First-principles data

Q: What does HSE06 on r2SCAN geometries give for a Zn atom (bonded to 4 O; 3.91 Å from the defect) at interstitial H (charge -1; as a hydroxyl; nearest metals In at 2.5 Å, Zn at 2.5 Å, Zn at 2.6 Å, Zn at 2.6 Å and Zn at 2.7 Å) in amorphous In-Zn-O with In:Zn = 1:3 (remark: such values missed their lab check; a learned potential made the glass; it may ionize in a larger cell; metals trap two of the electrons, and in HSE06 such forms are almost never as stable as charge +1; includes a lasting rearrangement of the glass; the sign means little, as η is near 1)?
A: The electric quadrupole interaction constant C_Q(⁶⁷Zn) is -23.3 MHz.

Q: What does LAK on r2SCAN geometries give for a Zn atom (bonded to 4 O at 1.92 to 2.05 Å) (the lower in coupling of 2 such) in amorphous Ga-Zn oxide (Ga:Zn = 1:5) (defect-free, quenched sample 6) (remark: such values missed their lab check; a learned potential made the glass)?
A: The electric quadrupole interaction constant C_Q(⁶⁷Zn) is 12.9 MHz.

Task: estimate the LAK on r2SCAN geometries result for a Zn atom (with a share of the trapped electrons; neighbours O at 1.91, 2.16 and 2.23 Å; nearest metal Ga at 2.35 Å; 2.37 Å from the defect) at interstitial H (charge -1; as a hydroxyl; nearest metals Ga at 2.2 Å, Zn at 2.4 Å, Zn at 2.5 Å, Ga at 2.5 Å and Zn at 2.6 Å) in amorphous mixed oxide of indium, gallium and zinc in the atomic proportions 1:2:1 (remark: such values missed their lab check; a learned potential made the glass; metals trap two of the electrons, and in HSE06 such forms are almost never as stable as charge +1; includes a lasting rearrangement of the glass).
Answer: electric quadrupole interaction constant C_Q(⁶⁷Zn) -36.0 MHz and electric field gradient asymmetry parameter 0.37

Q: What does r2SCAN give for a Zn atom (with a share of the trapped electrons; neighbours O at 1.94 and 2.06 Å; nearest metal Zn at 2.50 Å; 1.07 Å from the defect) at an O vacancy with one H 2.9 Å away (charge -1; as H on metal; the missing O was bonded to 4 Zn; the metals nearest to the vacant site are Zn at 1.1 Å, Zn at 1.6 Å, Zn at 2.2 Å, Zn at 3.2 Å and Zn at 3.3 Å) in amorphous mixed oxide of indium, gallium and zinc in the atomic proportions 1:1:4 (remark: such values missed their lab check; a learned potential made the glass; metals trap two of the electrons, and in HSE06 such forms are almost never as stable as charge +1; includes a lasting rearrangement of the glass)?
A: The electric quadrupole interaction constant C_Q(⁶⁷Zn) is 39.7 MHz and the electric field gradient asymmetry parameter is 0.68.

Task: estimate the LAK on r2SCAN geometries result for a Zn atom (bonded to 4 O at 1.92 to 2.03 Å) in amorphous mixed oxide of indium, gallium and zinc in the atomic proportions 1:3:2 (quenched, defect-free, sample ID 6) (remark: such values missed their lab check; a learned potential made the glass).
Answer: electric quadrupole interaction constant C_Q(⁶⁷Zn) 14.3 MHz

Q: What does r2SCAN give for a Zn atom (bonded to 4 O; 2.05 Å from the defect) at an O vacancy with one H 4.0 Å away (charge -1; as H on metal; the missing O was bonded to 4 Zn; the metals nearest to the vacant site are In at 1.9 Å, Zn at 2.0 Å, Zn at 2.0 Å, Zn at 2.0 Å and In at 3.2 Å) in amorphous In-Zn oxide (In:Zn = 1:5) (remark: such values missed their lab check; a learned potential made the glass; it may ionize in a larger cell; metals trap two of the electrons, and in HSE06 such forms are almost never as stable as charge +1)?
A: The electric quadrupole interaction constant C_Q(⁶⁷Zn) is 17.0 MHz and the electric field gradient asymmetry parameter is 0.04.

Q: What does LAK on r2SCAN geometries give for a Zn atom (bonded to 4 O at 1.91 to 2.07 Å) in amorphous Ga-Zn-O with Ga:Zn = 1:2 (quenched, defect-free, sample ID 4) (remark: such values missed their lab check; a learned potential made the glass)?
A: The electric quadrupole interaction constant C_Q(⁶⁷Zn) is 32.2 MHz.

Task: estimate the r2SCAN result for a Zn atom (bonded to 4 O; 3.31 Å from the defect) at an O vacancy (charge 0; the missing O was bonded to 1 Ga and 3 Zn; nearest metals Zn at 1.4 Å, Ga at 1.6 Å, Zn at 2.4 Å, Zn at 2.6 Å and Zn at 3.3 Å) in amorphous mixed oxide of indium, gallium and zinc in the atomic proportions 1:3:6 (remark: such values missed their lab check; a learned potential made the glass; includes a lasting rearrangement of the glass).
Answer: electric quadrupole interaction constant C_Q(⁶⁷Zn) 32.4 MHz and electric field gradient asymmetry parameter 0.76

Task: estimate the r2SCAN with semicore states result for a Zn atom (bonded to 5 O at 1.97 to 2.20 Å) in amorphous mixed oxide of indium, gallium and zinc in the atomic proportions 5:1:6 (quenched, defect-free, sample ID 5) (remark: such values missed their lab check; a learned potential made the glass).
Answer: electric quadrupole interaction constant C_Q(⁶⁷Zn) -7.3 MHz

Task: estimate the HSE06 on r2SCAN geometries result for a Zn atom (bonded to 5 O; 3.34 Å from the defect) at an O vacancy (charge 0; the missing O was bonded to 3 In; nearest metals In at 1.7 Å, In at 2.3 Å, In at 2.5 Å, In at 3.0 Å and In at 3.2 Å) in amorphous In-Zn oxide (In:Zn = 2:1) (remark: such values missed their lab check; a learned potential made the glass; the structure isn't a minimum in HSE06; the sign means little, as η is near 1).
Answer: electric quadrupole interaction constant C_Q(⁶⁷Zn) -20.4 MHz

Q: What does HSE06 on r2SCAN geometries give for a Zn atom (bonded to 4 O; 4.00 Å from the defect) at an O vacancy holding two H (charge 0; as two H on metals; the missing O was bonded to 1 Ga and 2 Zn; nearest metals Ga at 1.9 Å, Zn at 1.9 Å, Zn at 2.1 Å, Zn at 3.1 Å and Ga at 3.3 Å) in amorphous mixed oxide of indium, gallium and zinc in the atomic proportions 1:1:2 (remark: such values missed their lab check; a learned potential made the glass)?
A: The electric quadrupole interaction constant C_Q(⁶⁷Zn) is 37.9 MHz.

Task: estimate the LAK on r2SCAN geometries result for a Zn atom (bonded to 4 O at 1.90 to 1.98 Å) in amorphous In-Ga-Zn oxide (In:Ga:Zn = 2:1:3) (defect-free, quenched sample 7) (remark: such values missed their lab check; a learned potential made the glass).
Answer: electric quadrupole interaction constant C_Q(⁶⁷Zn) 11.9 MHz

Task: estimate the r2SCAN with semicore states result for a Zn atom (bonded to 5 O at 2.00 to 2.48 Å) in amorphous mixed oxide of indium, gallium and zinc in the atomic proportions 5:1:3 (quenched, defect-free, sample ID 6) (remark: such values missed their lab check; a learned potential made the glass).
Answer: electric quadrupole interaction constant C_Q(⁶⁷Zn) 10.6 MHz

Q: What does HSE06 on r2SCAN geometries give for a Zn atom (neighbours O at 1.86, 1.87 and 1.95 Å; nearest metal Zn at 2.56 Å; 2.09 Å from the defect) at an O vacancy (charge +2; the missing O was bonded to 1 In and 2 Zn; nearest metals Zn at 2.1 Å, Zn at 2.1 Å, In at 2.5 Å, In at 3.4 Å and Zn at 3.5 Å) in amorphous In-Zn-O with In:Zn = 1:1 (remark: such values missed their lab check; a learned potential made the glass)?
A: The electric quadrupole interaction constant C_Q(⁶⁷Zn) is 49.5 MHz and the electric field gradient asymmetry parameter is 0.51.

Task: estimate the r2SCAN result for a Zn atom (bonded to 3 O and 1 H; to 4 O without the defect; 1.83 Å from the defect) at an O vacancy holding one H (charge +1; as H on metal; the missing O was bonded to 4 Zn; nearest metals Zn at 1.9 Å, Zn at 1.9 Å, Zn at 2.0 Å, Zn at 2.5 Å and Zn at 3.5 Å) in amorphous In-Zn-O with In:Zn = 1:2 (remark: such values missed their lab check; a learned potential made the glass).
Answer: electric quadrupole interaction constant C_Q(⁶⁷Zn) -24.5 MHz and electric field gradient asymmetry parameter 0.86

Task: estimate the LAK on r2SCAN geometries result for a Zn atom (bonded to 4 O; 3.75 Å from the defect) at interstitial H (charge +1; as a hydroxyl; nearest metals Ga at 2.4 Å, Ga at 2.6 Å, Ga at 2.8 Å, In at 3.1 Å and Zn at 3.1 Å) in amorphous In-Ga-Zn oxide (In:Ga:Zn = 2:1:1) (remark: such values missed their lab check; a learned potential made the glass).
Answer: electric quadrupole interaction constant C_Q(⁶⁷Zn) 29.8 MHz

Q: What does r2SCAN with semicore states give for a Zn atom (bonded to 5 O at 1.95 to 2.33 Å) in amorphous Ga-Zn oxide (Ga:Zn = 1:1) (defect-free, quenched sample 6) (remark: such values missed their lab check; a learned potential made the glass)?
A: The electric quadrupole interaction constant C_Q(⁶⁷Zn) is 17.1 MHz.

Q: What does LAK on r2SCAN geometries give for a Zn atom (bonded to 5 O at 1.94 to 2.41 Å) in amorphous mixed oxide of indium, gallium and zinc in the atomic proportions 4:1:1 (quenched, defect-free, sample ID 5) (remark: such values missed their lab check; a learned potential made the glass)?
A: The electric quadrupole interaction constant C_Q(⁶⁷Zn) is -13.8 MHz.

Task: estimate the HSE06 on r2SCAN geometries result for a Zn atom (bonded to 4 O; 2.66 Å from the defect) at interstitial H (charge -1; as a hydroxyl; nearest metals In at 2.5 Å, Zn at 2.7 Å, Zn at 2.7 Å, In at 3.6 Å and Ga at 3.6 Å) in low-density amorphous InGaZnO4 (4.75 g/cm³) (remark: such values missed their lab check; a learned potential made the glass; metals trap two of the electrons, and in HSE06 such forms are almost never as stable as charge +1).
Answer: electric quadrupole interaction constant C_Q(⁶⁷Zn) 12.9 MHz

Q: What does LAK on r2SCAN geometries give for a Zn atom (neighbours O at 2.00, 2.05, 2.06 and 2.09 Å; H at 1.70 Å; nearest metal Ga at 3.07 Å; 1.7 Å from the defect) at interstitial H (charge -1; as H on metal; nearest metals Zn at 1.7 Å, Zn at 1.8 Å, Ga at 3.1 Å, Zn at 3.1 Å and Ga at 3.2 Å) in amorphous mixed oxide of indium, gallium and zinc in the atomic proportions 3:2:1 (remark: such values missed their lab check; a learned potential made the glass; usually not the lowest form at this charge)?
A: The electric quadrupole interaction constant C_Q(⁶⁷Zn) is 18.0 MHz and the electric field gradient asymmetry parameter is 0.53.

Task: estimate the LAK on r2SCAN geometries result for a Zn atom (neighbours O at 1.90, 2.07 and 2.08 Å; H at 1.57 Å; nearest metal In at 3.07 Å; 1.57 Å from the defect) at an O vacancy holding one H (charge -1; as H on metal; the missing O was bonded to 3 In and 1 Zn; nearest metals In at 2.0 Å, In at 2.0 Å, Zn at 2.3 Å, In at 2.7 Å and Zn at 3.2 Å) in amorphous In-Ga-Zn oxide (In:Ga:Zn = 4:2:3) (remark: such values missed their lab check; a learned potential made the glass; it may ionize in a larger cell; metals trap two of the electrons, and in HSE06 such forms are almost never as stable as charge +1; the sign means little, as η is near 1).
Answer: electric quadrupole interaction constant C_Q(⁶⁷Zn) 32.4 MHz and electric field gradient asymmetry parameter 0.90

Task: estimate the r2SCAN result for a Zn atom (bonded to 4 O; 3.00 Å from the defect) at an O vacancy with one H 2.3 Å away (charge -1; as H on metal; the missing O was bonded to 3 In and 1 Ga; the metals nearest to the vacant site are Ga at 1.8 Å, In at 2.1 Å, In at 2.3 Å, In at 2.7 Å and Zn at 3.0 Å) in amorphous mixed oxide of indium, gallium and zinc in the atomic proportions 3:1:2 (remark: such values missed their lab check; a learned potential made the glass; the structure isn't a minimum in HSE06; it may ionize in a larger cell; metals trap two of the electrons, and in HSE06 such forms are almost never as stable as charge +1).
Answer: electric quadrupole interaction constant C_Q(⁶⁷Zn) 27.5 MHz and electric field gradient asymmetry parameter 0.55

Q: What does LAK on r2SCAN geometries give for a Zn atom (bonded to 5 O at 1.92 to 2.23 Å) in amorphous In-Ga-Zn oxide (In:Ga:Zn = 3:1:1) (defect-free, quenched sample 7) (remark: such values missed their lab check; a learned potential made the glass)?
A: The electric quadrupole interaction constant C_Q(⁶⁷Zn) is -28.2 MHz.

Task: estimate the HSE06 on r2SCAN geometries result for a Zn atom (neighbours O at 1.87, 1.94 and 2.01 Å; H at 1.62 Å; nearest metal Zn at 2.70 Å; 1.62 Å from the defect) at an O vacancy holding two H (charge 0; as two H on metals; the missing O was bonded to 2 In and 1 Zn; nearest metals Zn at 2.0 Å, In at 2.1 Å, Zn at 2.9 Å, In at 3.1 Å and Zn at 3.4 Å) in amorphous In-Ga-Zn oxide (In:Ga:Zn = 2:1:2) (remark: such values missed their lab check; a learned potential made the glass; includes a lasting rearrangement of the glass).
Answer: electric quadrupole interaction constant C_Q(⁶⁷Zn) 12.7 MHz and electric field gradient asymmetry parameter 0.23

Task: estimate the LAK on r2SCAN geometries result for a Zn atom (bonded to 4 O at 1.88 to 2.10 Å) in amorphous mixed oxide of indium, gallium and zinc in the atomic proportions 1:4:1 (quenched, defect-free, sample ID 3) (remark: such values missed their lab check; a learned potential made the glass).
Answer: electric quadrupole interaction constant C_Q(⁶⁷Zn) 23.9 MHz

Task: estimate the LAK on r2SCAN geometries result for a Zn atom (bonded to 4 O; 3.53 Å from the defect) at an O vacancy holding two H (charge 0; as two H on metals; the missing O was bonded to 3 Ga; nearest metals Ga at 1.7 Å, Ga at 1.9 Å, Ga at 2.3 Å, Ga at 3.3 Å and Ga at 3.4 Å) in amorphous Ga-Zn oxide (Ga:Zn = 5:1) (remark: such values missed their lab check; a learned potential made the glass).
Answer: electric quadrupole interaction constant C_Q(⁶⁷Zn) 14.2 MHz

Task: estimate the LAK on r2SCAN geometries result for a Zn atom (bonded to 4 O; 3.71 Å from the defect) at an O vacancy (charge 0; the missing O was bonded to 4 In; nearest metals In at 1.7 Å, In at 2.0 Å, In at 2.5 Å, In at 2.9 Å and Zn at 3.7 Å) in amorphous mixed oxide of indium, gallium and zinc in the atomic proportions 10:1:1 (remark: such values missed their lab check; a learned potential made the glass; the sign means little, as η is near 1).
Answer: electric quadrupole interaction constant C_Q(⁶⁷Zn) 16.6 MHz

Q: What does r2SCAN with semicore states give for a Zn atom (bonded to 4 O at 1.90 to 2.04 Å) in amorphous Ga-Zn-O with Ga:Zn = 2:1 (quenched, defect-free, sample ID 7) (remark: such values missed their lab check; a learned potential made the glass)?
A: The electric quadrupole interaction constant C_Q(⁶⁷Zn) is 25.8 MHz.